(101)-oriented alpha-cristobalite SiO<sub>2</sub> with 4.9 Q3 Si-OH surface sites per nm², band of the Si-O stretch of OH bonded to Si (mixed with the bend of OH bonded to Si; motion of the slab's own bonds; 7 modes per cell) at the reacting site after the step O-MoOCl3* + NH3 → O-MoOCl2(NH2)* + HCl (earlier: MoOCl4 binds at O-H and loses Cl as HCl), supercell cross-section 1.6 nm² by rev-vdW-DF2 (remark: the product may have lower forms) -> mean length of the stretching bonds 1.643 Å